DFT results

formula & symmetry & case & functional & remark & result \\
\hline
ThBrCl & P2$_1$/m & free-standing 2D crystal, 1-layer & rVV10 & - & formation energy -1.79 eV/atom \\
rock-salt NbC & Fm-3m & La substituting for Nb, 1 in 27 & PBEsol & doubtful & substitution energy 3.89 eV \\
MnSbTe & - & neutral Mn monovacancy (V$_\text{Mn}$) in a sheet, supercell size: 36 atoms & HSE06 & - & density of states within about 0.4 eV of the Fermi level 0.399 states/eV per atom; spin polarisation near the Fermi level 5.28 %; net spin moment of the cell 33.73 μB; largest spin moment on one atom 3.700 μB \\
Rh2Ni3 & - & (001) film, about 13 Å thick ({110} on the underlying cubic axes), with Cu for the outermost Ni & r2SCAN & doubtful & work function 4.72 eV \\